First-principles data

| Compound | Symmetry | System | Theory | Remark | Result |
|---|---|---|---|---|---|
| a-SiO2 (normal density, bond-switching model) | - | reaction Si-O + HF → Si-F + H-O of one molecule with one Si-O bond, attack at the Si of one SiO4 unit, 1.64 Å bond picked for low final-state energy, leaving O shared by 2 Si with a bridging angle of 143° | PBE0-D3(BJ) on r²SCAN+rVV10 geometries | the same calculation in r2SCAN+rVV10 missed its lab check on reaction energies; the glass is a bond-switching model | ΔE_rxn (vs. free molecule + empty glass, negative = favourable) -1.15 eV |
| polar orthorhombic (Pca21) Hf0.5Zr0.5O2 with Gd on 6.25% of the cation sites and compensating vacancies on 1.56% of the O sites | - | (001) film, -2% biaxial strain, Hf15Zr15Gd2O63 SQS cell, single domain, axis 1 = long axis, axis 3 ∥ P (fluorite reference) | LDA | not checked against measurements | elastic constant C44 87 GPa; elastic constant C55 91 GPa; elastic constant C66 134 GPa |
| clean (110) surface of RuAl | - | surface Ru atom (bonded to 6 Al and 4 Ru, and to F and B of the adsorbate; 0.1 Å above the adsorbate-free surface's top heavy atom; one of 2 alike) beside intact adsorbed BF3, 1.00 nm⁻² coverage | r²SCAN on r²SCAN+rVV10 geometries | - | ground-state q_Bader(Ru) -1.58 e; Ru Bader charge (core-hole state, incl. hole charge) -1.43 e |
| Σ3 (110) twist grain boundary in rock-salt ZrN | - | - | PBEsol | not checked against measurements | work of separation 3.02 J/m2 |
| o-hafnium oxide | Pca21 | nitrogen incorporated on the oxygen sublattice (N(O)), charge 0, spin 1/2, on the O site with 3 Hf at a mean 2.10 Å, about C1 symmetry, nucleus: O with 3 Hf at 2.03 to 2.14 Å, 2.81 Å from the atom with the most spin | PBEsol on HSE06 geometries | the electron may be partly the host's own | ¹⁷O isotropic hyperfine coupling constant -8.32 MHz; ¹⁷O dipolar hyperfine coupling T (A∥ = a_iso + 2T) -4.71 MHz; ¹⁷O quadrupolar coupling constant CQ 1.74 MHz; atomic spin population (Voronoi partitioning) 0.029 electrons |
| dissociation of adsorbed SiCl2F2 into SiCl2F* and F* on Si-terminated NbSi2(10-12) | - | - | harmonic transition-state theory on RPBE//rev-vdW-DF2 | the reactant is unbound in this method, so this means little | log10 kf(200 °C) in s⁻¹ 0.9; log10 kf(300 °C) in s⁻¹ 2.9; log10 kf(400 °C) in s⁻¹ 4.2 |
| amorphous In-Ga-Zn-O (In:Ga:Zn = 5:1:6) | - | Ga atom (with a share of the trapped electrons; neighbours O at 1.82, 1.91, 2.02 and 2.03 Å; nearest metal In at 2.85 Å; 1.67 Å from the defect) at an O vacancy (charge 0; the missing O was bonded to 1 In, 1 Ga and 2 Zn; nearest metals Ga at 1.7 Å, In at 1.8 Å, Zn at 1.9 Å, Zn at 2.8 Å and Zn at 2.9 Å) | r²SCAN | a learned potential made the glass | change in s-orbital occupation in the atomic sphere relative to the same atom in the defect-free structure 0.04 |
| Be-doped wurtzite GaN with 6.25% cation substitution and compensating N vacancies on 2.08% of N sites | - | zero stress, one Ga45Be3N47 special quasirandom structure (SQS) | r²SCAN | not checked against measurements | k_t² 1.5 % |
| amorphous HfO2 on monolayer WS2 | - | O atom (bonded to 2 Hf at 1.92 to 1.97 Å with an angle of 136°; 6.6 Å into the amorphous HfO2 from the interface) in a stack | HSE06 ΔSCF on HSE06+D3(BJ) geometries | atoms' shifts narrowly missed their lab check; one small model of the interface | O 1s BE shift (reference: mean peak position inside the amorphous HfO2 film) -0.54 eV |
| amorphous In-Ga-Zn-O (In:Ga:Zn = 1:1:4) | - | In atom (neighbours O at 2.11, 2.16, 2.19, 2.30, 2.31 and 2.33 Å; nearest metal Zn at 3.01 Å; 4.56 Å from the defect) at an O vacancy (charge +1; the missing O was bonded to 1 Ga and 2 Zn; nearest metals Zn at 1.8 Å, Ga at 1.9 Å, Zn at 2.3 Å, Zn at 3.5 Å and Zn at 3.6 Å) | HSE06 on r²SCAN geometries | not checked against measurements; a learned potential made the glass; this method's Ga and In couplings were 30 to 70% too small in two measured radicals; the isotropic part lacks core polarization; this form is never the stable one in HSE06 | ¹¹⁵In Fermi contact hyperfine coupling 53.3 MHz; principal value of A(¹¹⁵In) with the smallest magnitude 50.1 MHz; principal value of A(¹¹⁵In) with the second-largest magnitude 50.5 MHz; A_max(¹¹⁵In) (hyperfine principal value of largest magnitude) 59.2 MHz |
| surface reaction NH3_ads → NH2_ads + H_ads on single-crystal Co(0001) | - | - | RPBE//rev-vdW-DF2 | - | Ea from the adsorbed reactant 1.34 eV; ETS − E(gas-phase reactant) 0.93 eV |
| first transition state in the aqueous cleavage of the Si-N bond of Si(NH2)3-NH2 (a cluster model of silicon nitride) by water (helped by F⁻) | - | 3 further explicit waters, etchant at 1 mol/L, associative path; at this point: Si-O forms | ωB97M-V/SMD//B3LYP-D4 | - | Wiberg index of the scissile Si–N bond to the leaving group 0.55; intrinsic atomic orbital partial charge on the central silicon atom 1.75 e; IAO partial charge of the leaving nitrogen atom -0.80 e; WBI of the forming Si–O bond 0.12 |
| (0001) surface of β-Si3N4 bearing 6.0 OH and 6.0 NH per square nanometer | - | band of the bend of NH bonded to two Si (mixed with the antisymmetric Si-N stretch of NH bonded to two Si; the higher in wavenumber of 2 such; 9 modes per cell), cell area 1.5 nm² | r²SCAN+rVV10 | not checked against measurements | absolute IR intensity A per cell (E-field perpendicular to the surface) 230 km/mol |
| organosilicate glass (SiCOH) in porous form (methyl:Si = 2:3, cell formula Si27C18O45H54) | - | reaction Si-O + NH3 → Si-NH2 + H-O of one molecule with one Si-O bond, lowest among the bonds of this kind examined | r²SCAN+rVV10 | barely checked against measurements; the glass is a bond-switching model; probably about 0.2 eV too low, to judge by coupled cluster on molecules | energy of the transition state with respect to the separated reactants (free molecule and glass) 0.95 eV |
| substitutional Zn at the Ni site 3.8 Å below the Si-terminated NiSi2(111) surface | - | - | RPBE on rescaled rev-vdW-DF2 geometries | the same calculation in rev-vdW-DF2 missed its lab check on pure metals | Zn-on-Ni substitutional formation energy E_form with chemical potentials from the elemental solids (Ni ferromagnetic) 2.93 eV |
| RuH(PF2)2 adsorbed on the Ru(0001) surface | - | - | rev-vdW-DF2 | some starts fell apart, so it may be short-lived | adsorbate net charge from Bader charge analysis -0.43 e; work-function difference between the surface with and without the adsorbate, one adsorbate per 1.02 nm² 0.29 eV; highest harmonic vibrational frequency of the adsorbate 1332 cm⁻¹ |